electron-impact ion-pair formation from gas-phase SiFClI2 giving SiClI2⁺ and F⁻ / r²SCAN-D4//ωB97X-D3(BJ) (remark: not checked against measurements) / reaction threshold energy from thermochemistry at 0 K: 10.33 eV